At the r2SCAN+rVV10 level, Al2Ge5O13 (P-1) shows a formation energy of -2.24 eV per atom.

At the r2SCAN meta-GGA level, MnCo4Ge6 (I-42m) shows a formation energy of -0.07 eV per atom.